Computed values

ordered Rb0.5Cs0.5Au2As0.75P0.25 (C222) by PET-OMAD-S (machine-learned potential) (remark: doubtful: it relaxed to a cell whose proportions differ from the given one's by over 8%) → polycrystalline transverse sound velocity 0.793 km s⁻¹, elastic-constant Debye temperature TD 84.82 K
Ga4SiO8 (C2/m), (001) slab, 22.6 Å film by DFT-r2SCAN → valence band maximum below the vacuum level 6.9 eV
HfCoGe2 (P4/nmm), (101) slab, 10.4 Å film by DFT (LDA) (remark: doubtful: it includes the strain energy of another functional's geometry) → surface energy 1.9 J m-2
Sn3Te (P4/mmm) by PET-OMat-S (machine-learned potential) → average volume per atom 31 Å³/atom
Sc2Zr3Zn2 (R3m), (11-20) slab, 4.8 Å film by DFT-HSE06 (remark: doubtful: it includes the strain energy of another functional's geometry) → surface energy 1.5 J m-2
Au6InBi5 (R32) by PET-OMat-S (machine-learned potential) → average volume per atom 26 Å³/atom
HgTl, slab cut parallel to the (110) plane, about 11 Å thick by HSE03 → theoretical VBM–CBM gap 0.0 eV
Ca3Ni8In (R3m) by DFT-HSE06 → density of states within about 0.4 eV of the Fermi energy 0.491 states/eV per atom
Bi3Sb2Te2 (C2/m), (100) surface, 14.4 Å film by BEEF-vdW → vacuum work function 4.2 eV
CoNi2Al2 (I4/mmm), (001) surface, 7.2 Å film by HISS → theoretical VBM–CBM gap 0.0 eV
V8Ir (I4/mmm), (110) surface, 12.6 Å film by DFT-r2SCAN → density of states within about 0.2 eV of the Fermi energy 1.060 states/eV per atom
HfVGe (P4/nmm), (001) slab, 7.2 Å film by WC (remark: doubtful: it includes the strain energy of another functional's geometry) → surface energy 2.4 J m-2
alpha-WB (I41/amd), (100) surface, 7.8 Å film by DFT-HSE06 → density of states within about 0.2 eV of the Fermi energy 0.435 states/eV per atom
NaInP (P-1) by DFT-HSE06 → unit cell dimension a 4.113 angstrom, unit-cell parameter b 5.543 angstrom, lattice constant c 7.296 angstrom, theoretical density 3.701 g/cm^3, average nearest-neighbour interatomic distance 2.700 angstrom, average distance from P to its 7 nearest neighbors 2.861 angstrom
Ti2Pd, slab cut parallel to the (101) plane, about 12 Å thick, with Mg for the outermost Ti by DFT-r2SCAN → theoretical VBM–CBM gap 0.0 eV
Nb, (001) film, about 14 Å thick, with Ta for the outermost Nb by DFT (LDA) → vacuum work function 5.0 eV
MoReS4 (Pmmn), atomically thin sheet, 2 layers by r2SCAN+rVV10 → vacuum work function 4.6 eV
chalcopyrite CuAlS2, Hg at the Cu position (HgCu), 6.25% Hg by DFT-HSE06 → theoretical largest spacing between adjacent energy levels near the Fermi level 1.823 eV, theoretical HOMO-LUMO energy gap ΔEHL 0.634 eV, net magnetic moment of the simulation cell (spin only) 1 μ_B, largest local spin magnetic moment μ_spin 0.291 μ_B; vs lab value: undoped CuAlS2 (chalcopyrite, I-42d): band gap = 3.5 eV (298 K)
IrRhZnSn (F-43m), (110) surface, 6.6 Å film by DFT-PBEsol → density of states within about 0.2 eV of the Fermi energy 0.617 states/eV per atom
Sc3RuAg2 (P4/mmm), neutral Sc vacancy (VSc) (14-fold site), 24-atom cell by r2SCAN+rVV10 → density of states within about 0.4 eV of the Fermi energy 0.571 states/eV per atom
LuB2C (Pbam) by DFT-PBEsol → density of states within about 0.4 eV of the Fermi energy 0.184 states/eV per atom
Y3AlO (Pm-3m), Lu at the Y position (LuY), 1 in 24 by DFT-r2SCAN → substitution energy E_sub 0.2 eV
ordered Rb0.5K0.5ClF6 (R-3) by DFT-PBEsol → formation energy -1.3 eV per atom
V7Mo2 (C2/m), (100) slab, 4.5 Å film by DFT-HSE06 → theoretical VBM–CBM gap 0.0 eV
ordered Ga0.375Al0.625As0.5Sb0.5 (P1), Ti at the Al position (TiAl) (site 1 of 5), 1 in 10 by DFT-r2SCAN (remark: doubtful: the cell isn't fully relaxed) → theoretical largest spacing between adjacent energy levels near the Fermi level 0.303 eV, theoretical HOMO-LUMO energy gap ΔEHL 0.000 eV
Sr2AuCu (P2_1/m), Na at the Sr position (NaSr) (next to 3 Au and 4 Cu), 1 in 16 by DFT-r2SCAN → substitution energy E_sub 0.7 eV
ordered Ba0.5Ca0.5P (P-6m2) by DFT-HSE06 → average volume per atom 29 Å³/atom
Ba2Na2SeSF2 (Imma) by DFT-PBEsol → formation energy -2.4 eV per atom
AsSeCl (P3m1), atomically thin sheet, 2 layers by r2SCAN+D3(BJ) → energy of cleavage 0.4 J m-2
Hf8C3N4 (C2/m) by r2SCAN+SOC → density of states within about 0.4 eV of the Fermi energy 0.231 states/eV per atom
HfP2S6 (Fdd2) by DFT-HSE06 → theoretical largest spacing between adjacent energy levels near the Fermi level 3.343 eV, theoretical HOMO-LUMO energy gap ΔEHL 3.343 eV
InBP2 (R3m), (11-20) surface, 3.6 Å film by DFT-PBEsol → surface energy 0.2 J m-2